Simulation summary

monoclinic HfO₂, Liᵢ-Ti_Hf pair, most favourable atomic arrangement for each defect charge / DD-r²SCAN (remark: the supercell may bias an open shell's anisotropy; not checked against measurements) / slope of the formation energy with tensile biaxial strain in the (001) plane (charge 0) 4 meV/% / slope of the formation energy with tensile strain under uniaxial stress along [100] (charge 0) -15 meV/%
amorphous indium gallium zinc oxide with an atomic ratio of In:Ga:Zn = 10:1:1, O atom (neighbours In at 2.07 Å (which has 6 O), In at 2.08 Å (6 O), In at 2.09 Å (6 O)), quenched structure 6, no defects, broadening of 1 eV, energy axis shifted so the ZnO peak matches experiment / r²SCAN with a full core hole (remark: such values missed their lab check; a learned potential made the glass) / onset of the O K-edge absorption (where the cross-section reaches 0.25 Mb) 531.71 eV / centroid of the O K-edge absorption (over 528 to 548 eV) 538.11 eV / peak energy of the O K-edge absorption (1st of 2 peaks) 533.7 eV / peak energy of the O K-edge absorption (2nd of 2 peaks) 538.1 eV
β-Si₃N₄(0001) covered with NH₂ (6.0 nm⁻²) and NH (6.0 nm⁻²), band of the antisymmetric Si-N stretch of NH bonded to two Si (one mode per cell) at the reacting site before the step N-H* + HfCl4 → N-HfCl3* + HCl, lateral cell size 1.5 nm² / GGA-PBEsol (remark: not checked against measurements; less sure, as it couples to atoms that were held; rough, from few k-points) / infrared intensity (per cell, summed over both in-plane directions) 370 km/mol
amorphous indium gallium zinc oxide with an atomic ratio of In:Ga:Zn = 3:1:2, O atom (bonded to 3 In and 1 Zn; 2.72 Å from the defect) at interstitial H (charge -1; as H on metal; nearest metals In at 1.9 Å, In at 2.0 Å, Zn at 2.3 Å, Zn at 2.8 Å and In at 3.2 Å) / r²SCAN (remark: not checked against measurements; a learned potential made the glass; usually not the lowest form at this charge; without the cell's charged background, about 0.2 eV higher per unit of positive charge; with the core hole its sign may differ) / initial-state O 1s binding-energy shift (relative to its element's mean in the defect-free film) -0.47 eV / initial-state O 1s binding-energy shift (relative to the same atom without the defect) -0.27 eV
amorphous indium gallium zinc oxide with an atomic ratio of In:Ga:Zn = 3:1:1, O atom (bonded to 2 In, 1 Ga and 1 Zn; 2.88 Å from the defect) at interstitial H (charge -1; as a hydroxyl; nearest metals Zn at 2.5 Å, Ga at 2.7 Å, In at 2.7 Å, Zn at 2.7 Å and In at 2.9 Å) / HSE06 on r²SCAN geometries (remark: such values missed their lab check; a learned potential made the glass; it may ionize in a larger cell; metals trap two of the electrons, and in HSE06 such forms are almost never as stable as charge +1) / quadrupole coupling C_Q of ¹⁷O -2.55 MHz
nitrogen incorporated in place of oxygen in an amorphous In-Zn-O network (In-to-Zn ratio of 1 to 2), O site with d(O–Zn) = 2.00, 2.09 Å and d(O–In) = 2.08, 2.09 Å in the defect-free cell, εF at CBM, μ = ½E(N₂) and ½E(O₂) / HISS (remark: a learned potential made the glass; not checked against measurements, and a related check on crystals missed; one site in one model; may include the glass's own relaxation; a lower form of another sort isn't counted) / formation energy (charge -1) 3.80 eV
SiH₂I adsorbate on delta-Ni₂Si(100) indexed with b < a < c, Ni termination, precovered with CO at 5.7 nm⁻², simulation cell of 1.05 nm² in the surface plane / RPBE//rev-vdW-DF2 (remark: the same calculation in rev-vdW-DF2 missed its lab check on clean surfaces; the layer rearranges into a higher form than its reference, and a lower one may exist; a pose with a barely broken bond is lower; an adsorbed state may be short-lived) / change in adsorption energy from the clean surface (positive if weaker) 0.97 eV
otherwise bare Si₀.₅Ge₀.₅(001)-2×1 surface, biaxially strained by −2.0% to match the in-plane lattice of Si, reaction CH2* → CH* + H* (decomposition of an adsorbed fragment; the group's H moves to a surface Ge atom that is bonded to its site) bridging neighbouring atoms of two dimers in one row (Si and Si), 2.36 nm² slab cell / RPBE//r²SCAN+rVV10 (remark: r2SCAN+rVV10 missed its lab check on barriers; a state with two lone dangling bonds may have a lower, spin-polarized form; one random arrangement of the alloy; other bonds change too; the path was followed in a higher electronic state) / activation barrier 2.09 eV